Simulation summary

triclinic HgPu$_2$F$_7$ (P$\bar{1}$) | r²SCAN+U | number of electrons in occupied 2p states per F atom 5.5 | occupied F 2p band center relative to the Fermi level -5.14 eV
La3Pd3Te4 (I-43d) | r²SCAN+rVV10 | number of electrons in occupied 5d states per La atom 2.1 | occupied La 5d band center relative to the Fermi level -3.98 eV | number of electrons in occupied 4f states per La atom 0.2 | occupied La 4f band center relative to the Fermi level -2.89 eV | number of electrons in occupied 4d states per Pd atom 9.2 | occupied Pd 4d band center relative to the Fermi level -4.26 eV
tetragonal La$_2$RhPdP$_2$O$_2$ (P$\bar{4}$m2) | r²SCAN | number of electrons in occupied 5d states per La atom 1.4 | occupied La 5d band center relative to the Fermi level -4.29 eV | number of electrons in occupied 4f states per La atom 0.2 | occupied La 4f band center relative to the Fermi level -3.48 eV | number of electrons in occupied 4d states per Rh atom 8.3 | occupied Rh 4d band center relative to the Fermi level -3.31 eV
triclinic CsPt(SO$_4$)$_2$ (P$\bar{1}$) | r²SCAN | number of electrons in occupied 5p states per Cs atom 6.0 | barycentre of the filled part of the Cs 5p band referenced to the valence band edge E$_v$ -5.76 eV | number of electrons in occupied 5d states per Pt atom 8.0 | barycentre of the filled part of the Pt 5d band referenced to the valence band edge E$_v$ -2.00 eV | number of electrons in occupied 3p states per S atom 1.3 | barycentre of the filled part of the S 3p band referenced to the valence band edge E$_v$ -6.59 eV
monoclinic Tl$_2$TaF$_7$ (C2/c) | r²SCAN | number of electrons in occupied 2p states per F atom 5.5 | barycentre of the filled part of the F 2p band referenced to the valence band edge E$_v$ -2.93 eV
K2PrZr(PO4)3 (P213) | r²SCAN | number of electrons in occupied 3p states per K atom 6.0 | barycentre of the filled part of the K 3p band referenced to the valence band edge E$_v$ -11.52 eV | number of electrons in occupied 5d states per Pr atom 1.1 | barycentre of the filled part of the Pr 5d band referenced to the valence band edge E$_v$ -3.15 eV | number of electrons in occupied 4d states per Zr atom 1.8 | barycentre of the filled part of the Zr 4d band referenced to the valence band edge E$_v$ -3.96 eV
monoclinic NiGeTe (P2$_1$/c) | r²SCAN | number of electrons in occupied 5s states per Te atom 1.8 | occupied Te 5s band center relative to the Fermi level -11.94 eV | number of electrons in occupied 5p states per Te atom 4.2 | occupied Te 5p band center relative to the Fermi level -3.76 eV
monoclinic USnSe$_3$ (P2$_1$/m) | r²SCAN+rVV10 | number of electrons in occupied 6d states per U atom 2.4 | number of electrons in occupied 5f states per U atom 2.9 | barycentre of the filled part of the U 5f band referenced to the valence band edge E$_v$ -0.97 eV | number of electrons in occupied 5s states per Sn atom 1.9 | barycentre of the filled part of the Sn 5s band referenced to the valence band edge E$_v$ -5.96 eV | number of electrons in occupied 5p states per Sn atom 1.7
triclinic C$_{15}$H$_{11}$NOS$_2$ (P$\bar{1}$) | r²SCAN+rVV10 | number of electrons in occupied 2p states per C atom 2.8 | barycentre of the filled part of the C 2p band referenced to the valence band edge E$_v$ -4.61 eV | number of electrons in occupied 1s states per H atom 0.7 | barycentre of the filled part of the H 1s band referenced to the valence band edge E$_v$ -5.32 eV | number of electrons in occupied 2p states per O atom 4.5 | barycentre of the filled part of the O 2p band referenced to the valence band edge E$_v$ -3.82 eV
monoclinic FeSbO$_2$F$_2$ (C2/c) | r²SCAN+U | number of electrons in occupied 2p states per O atom 5.1 | barycentre of the filled part of the O 2p band referenced to the valence band edge E$_v$ -3.34 eV | number of electrons in occupied 2p states per F atom 5.7 | barycentre of the filled part of the F 2p band referenced to the valence band edge E$_v$ -4.80 eV
orthorhombic Zr$_3$GaN (Cmcm) | r²SCAN | number of electrons in occupied 2p states per N atom 4.0 | occupied N 2p band center relative to the Fermi level -4.86 eV
SrBe2Si2O7 (Pmn21) | r²SCAN | number of electrons in occupied 3p states per Si atom 0.9 | barycentre of the filled part of the Si 3p band referenced to the valence band edge E$_v$ -4.09 eV | number of electrons in occupied 2p states per O atom 5.1 | barycentre of the filled part of the O 2p band referenced to the valence band edge E$_v$ -2.43 eV
monoclinic BaSr$_2$CaS$_4$ (P2/m) | r²SCAN+rVV10 | number of electrons in occupied 5p states per Ba atom 6.0 | barycentre of the filled part of the Ba 5p band referenced to the valence band edge E$_v$ -11.28 eV | number of electrons in occupied 3p states per S atom 5.5 | barycentre of the filled part of the S 3p band referenced to the valence band edge E$_v$ -1.11 eV
triclinic C$_{18}$H$_{14}$Cl$_2$N$_2$Zn (P$\bar{1}$) | r²SCAN+rVV10 | number of electrons in occupied 2p states per C atom 2.8 | barycentre of the filled part of the C 2p band referenced to the valence band edge E$_v$ -4.57 eV | number of electrons in occupied 3p states per Cl atom 5.7 | barycentre of the filled part of the Cl 3p band referenced to the valence band edge E$_v$ -1.04 eV
tetragonal YPtCuGa$_2$ (P4/nmm) | r²SCAN | number of electrons in occupied 4d states per Y atom 1.9 | occupied Y 4d band center relative to the Fermi level -2.57 eV | number of electrons in occupied 5d states per Pt atom 9.0 | occupied Pt 5d band center relative to the Fermi level -3.82 eV | number of electrons in occupied 3d states per Cu atom 9.7 | occupied Cu 3d band center relative to the Fermi level -3.29 eV
monoclinic C$_9$H$_6$CoN$_8$O$_2$ (C2) | r²SCAN+rVV10 | number of electrons in occupied 3d states per Co atom 7.2 | barycentre of the filled part of the Co 3d band referenced to the valence band edge E$_v$ -1.96 eV | number of electrons in occupied 2p states per C atom 2.3 | barycentre of the filled part of the C 2p band referenced to the valence band edge E$_v$ -5.61 eV | number of electrons in occupied 2p states per O atom 4.5 | barycentre of the filled part of the O 2p band referenced to the valence band edge E$_v$ -3.75 eV
trigonal AcSc(PO$_4$)$_2$ (P$\bar{3}$m1) | r²SCAN | number of electrons in occupied 3p states per P atom 1.0 | barycentre of the filled part of the P 3p band referenced to the valence band edge E$_v$ -4.98 eV | number of electrons in occupied 2p states per O atom 5.0 | barycentre of the filled part of the O 2p band referenced to the valence band edge E$_v$ -2.63 eV
BaLaAuSeS2 (Cmcm) | r²SCAN+rVV10 | number of electrons in occupied 5p states per Ba atom 6.0 | barycentre of the filled part of the Ba 5p band referenced to the valence band edge E$_v$ -12.68 eV | number of electrons in occupied 5d states per La atom 1.9 | number of electrons in occupied 4f states per La atom 0.2 | barycentre of the filled part of the La 4f band referenced to the valence band edge E$_v$ -1.31 eV | number of electrons in occupied 5d states per Au atom 9.7
monoclinic C$_7$H$_6$CoN$_4$ (C2/c) | r²SCAN+rVV10 | number of electrons in occupied 3d states per Co atom 7.3 | barycentre of the filled part of the Co 3d band referenced to the valence band edge E$_v$ -2.10 eV | number of electrons in occupied 2p states per C atom 2.8 | barycentre of the filled part of the C 2p band referenced to the valence band edge E$_v$ -5.35 eV | number of electrons in occupied 2p states per N atom 3.4 | barycentre of the filled part of the N 2p band referenced to the valence band edge E$_v$ -5.03 eV
C5H17N2NaO11P2 (P-1) | r²SCAN+rVV10 | number of electrons in occupied 2p states per N atom 3.6 | barycentre of the filled part of the N 2p band referenced to the valence band edge E$_v$ -6.24 eV | number of electrons in occupied 1s states per H atom 0.5 | barycentre of the filled part of the H 1s band referenced to the valence band edge E$_v$ -6.73 eV
monoclinic Eu$_2$O$_3$ (C2/m) | r²SCAN | number of electrons in occupied 5d states per Eu atom 1.2 | barycentre of the filled part of the Eu 5d band referenced to the valence band edge E$_v$ -2.95 eV | number of electrons in occupied 4f states per Eu atom 6.2 | barycentre of the filled part of the Eu 4f band referenced to the valence band edge E$_v$ -1.21 eV | number of electrons in occupied 2p states per O atom 4.8 | barycentre of the filled part of the O 2p band referenced to the valence band edge E$_v$ -2.42 eV
Rb2AsF5 (Cmcm) | r²SCAN | number of electrons in occupied 2p states per F atom 5.7 | barycentre of the filled part of the F 2p band referenced to the valence band edge E$_v$ -3.15 eV
Co4Si (I4/m) | r²SCAN | number of electrons in occupied 3d states per Co atom 7.8 | occupied Co 3d band center relative to the Fermi level -2.87 eV | number of electrons in occupied 3p states per Si atom 3.3 | occupied Si 3p band center relative to the Fermi level -5.13 eV
tetragonal Ag$_2$Ga$_2$Sn (P4/mbm) | r²SCAN | number of electrons in occupied 4d states per Ag atom 9.7 | occupied Ag 4d band center relative to the Fermi level -5.35 eV | number of electrons in occupied 4s states per Ga atom 1.5 | occupied Ga 4s band center relative to the Fermi level -5.63 eV | number of electrons in occupied 4p states per Ga atom 2.1 | occupied Ga 4p band center relative to the Fermi level -3.84 eV